Task: estimate the PBEsol result for a (11-20)-oriented CuNiRu2 surface in R-3m, rhombohedral (3.9 Å film).
Answer: E_vac − EF 4.53 eV

Task: estimate the optB88-vdW result for the neutral vacancy in hcp metallic lithium in P6_3/mmc, hexagonal (48-atom cell, from the pure elements) (remark: doubtful: it includes the strain energy of another functional's geometry).
Answer: formation energy E_f 0.56 eV
Experiment gives Li (Im-3m) a vacancy formation energy of 0.48 eV (high end of differing experimental values).

Q: What does rSCAN give for Al8P7Sb in Cm (remark: doubtful: it includes the strain energy of another functional's geometry)?
A: The formation enthalpy is -0.67 eV/atom.

Q: What does PW91+SOC give for TiScC2 in R-3m, rhombohedral?
A: The near-Fermi-level density of states (DOS, window half-width ≈ 0.4 eV) is 0.424 states/eV per atom.

Q: What does PBEsol give for HgZn3S2Te2 in P1?
A: The calculated bandgap is 0.00 eV.

Task: estimate the PBE result for a (101)-oriented copper(II) oxide surface in P4_2/mmc, tetragonal (10.1 Å film).
Answer: E_vac − EF 5.55 eV
In experiments on CuO (tenorite, C2/c), the work function is 5.3 eV.

Task: estimate the WC result for a film, in (110) orientation, of CoFe (about 10 Å thick).
Answer: near-Fermi-level density of states (DOS, window half-width ≈ 0.2 eV) 0.687 states/eV per atom, spin polarization P close to the Fermi level -47.96 % and largest atomic spin magnetic moment 2.812 μ_B

Q: What does PBEsol give for a (11-20)-oriented gadolinium oxyselenide surface in P-3m1, trigonal (7.7 Å film)?
A: The largest atomic spin magnetic moment is 6.777 μ_B.

Q: What does PBE give for a (101)-oriented InKTe2 surface in I4/mcm, tetragonal (11.3 Å film)?
A: The CBM depth below vacuum is 3.51 eV.

Q: What does PBE+D3(BJ) give for GaAl2AsSb2 in Imm2?
A: The reciprocal of the direction-averaged inverse hole effective mass is 0.129 m₀.

Q: What does PBEsol+D3(BJ) give for a (010)-oriented GaIn2As2Sb surface in Imm2, orthorhombic (13.1 Å film)?
A: The CBM depth below vacuum is 4.03 eV.

Task: estimate the vdW-DF-cx result for a (11-20)-oriented delafossite copper indium oxide surface in R-3m, rhombohedral (10.1 Å film).
Answer: CBM depth below vacuum 4.45 eV